| formula | space group | method | remark | relative energy vs. the wurtzite polymorph [meV per atom] |
|---|---|---|---|---|
| CdS | P6_3/mmc, no. 194 | PET-OMat-S+D3(BJ) (machine-learned potential) | - | 101.1 |
| 3C-SiC | F-43m | PBE+D3 | doubtful: it includes the strain energy of another functional's geometry | -5.10 |
| B1 ZnO | - | PBE | - | 144.8 |
| ZnTe | R3m | AM05 | doubtful: it includes the strain energy of another functional's geometry | -4.77 |